First-principles data

the gas-phase dissociative ionization e⁻ + Pt(CO)3(py) → Pt(CO)3⁺ + pyridine + 2 e⁻ (py: pyridine) was studied in r2SCAN-D4//ωB97X-D3(BJ) (remark: not checked against measurements), where its thermochemical onset at 0 K equals 9.15 eV.

the gas-phase ion-pair formation e⁻ + BH(iPr)2 → BH(iPr)⁺ (rearranged) + iPr⁻ + e⁻ was studied in r2SCAN-D4//ωB97X-D3(BJ) (remark: not checked against measurements), where its thermochemical onset at 0 K equals 10.83 eV.

Within ωB97M-V//ωB97X-D3(BJ), the gas-phase dissociative ionization e⁻ + SbMe2(NiPr2) → SbMe(NiPr2) + CH3⁺ + 2 e⁻ (remark: not checked against measurements) is found to have a thermochemical onset at 0 K of 12.22 eV.

the gas-phase dissociative ionization e⁻ + Pd(OH)(Me-amd) → Pd(Me-amd)⁺ + OH + 2 e⁻ (Me-amd: N,N'-dimethylacetamidinato) was studied in B2GP-PLYP-D3(BJ)//ωB97X-D3(BJ) (remark: not checked against measurements), where its thermochemical onset at 0 K equals 9.43 eV.